Simulation summary

| Formula | Symmetry | System | Method | Remark | Result |
|---|---|---|---|---|---|
| SnCaS2 | P4/mmm, No. 123 | - | r2SCAN | - | G_Hill 34.02 GPa; Hill-averaged Young's modulus 85.88 GPa; elastic constant C11 108.1 GPa; elastic constant C12 52.02 GPa; elastic constant C13 20.60 GPa; elastic constant C33 138.5 GPa |
| Ag3Au2Y3 | P-62m, No. 189 | (10-10) slab, thickness t = 19.1 Å | rev-vdW-DF2 | - | work function 3.69 eV |
| SnInI3 | C2/m, No. 12 | (1 1 0) slab, thickness t = 17.2 Å | SOGGA | - | computed lowest direct bandgap 1.674 eV |
| chalcopyrite BeGeAs2 | - | (1 1 0) slab, thickness t = 15.3 Å | HSE06 | - | computed lowest direct bandgap 1.529 eV |
| Pd3Sr3Si | P-1, No. 2 | neutral vacant Pd site (next to 3 Si), periodic cell with 28 atoms | HSE06 | - | density of states within about 0.4 eV of the Fermi energy 0.401 states/eV per atom |
| Y5SiSe4 | I4/m, No. 87 | (1 0 0) slab, thickness t = 9.0 Å | HSE06 | doubtful | work function 2.61 eV |
| Y6Mg3ZnGa2 | Cm | - | SevenNet-l3i5 (machine-learned potential) | - | G_Hill 18.06 GPa; Hill-averaged Young's modulus 48.59 GPa; highest Gamma-point phonon wavenumber of the calculated cell 209.9 1/cm; ΔH_mix relative to Y3Zn2Ga (P-3m1) and Y3Mg2Ga (P-3m1) -3.578 meV atom⁻¹; ν (Hill average) 0.345; speed of sound (longitudinal, polycrystalline) 4.107 km s⁻¹ |
| AlTi2LaO6 | Pmc21, No. 26 | neutral vacant O site (site 3 of 4), periodic cell with 40 atoms | r2SCAN | - | density of states within about 0.4 eV of the Fermi energy 0.461 states/eV per atom |
| RuCaB | P4/nmm, No. 129 | - | PBEsol | - | wavenumber of the lowest-lying optical phonon at the Brillouin zone centre (negative if imaginary) 94.79 1/cm |
| In2TeS4 | I4/m, No. 87 | - | mBJ | - | computed E_gap 2.24 eV |
| CuAgLa | C2/m, No. 12 | (1 1 0) slab, thickness t = 7.7 Å | WC | - | density of states within about 0.2 eV of the Fermi energy 0.798 states/eV per atom |
| AlTlFr2F6 | Fm-3m, No. 225 | - | HSE06 | - | atomic volume 19.6 A^3/atom |
| ordered Sc0.5In0.5N | Pmmm, No. 47 | - | PBEsol | - | computed widest DOS gap near the Fermi level E_F 1.115 eV; computed HOMO-LUMO energy gap ΔE_HL 1.115 eV |
| IrYGe | Pnma, No. 62 | (0 1 0) slab, thickness t = 4.3 Å | HISS | - | work function 3.16 eV |
| CdAgCsTe2 | I-4m2, No. 119 | (1 0 0) slab, thickness t = 6.8 Å | N12-SX | - | IP 3.79 eV |
| WV8 | I4/mmm, No. 139 | - | HSE06 | - | density of states within about 0.2 eV of the Fermi energy 1.126 states/eV per atom |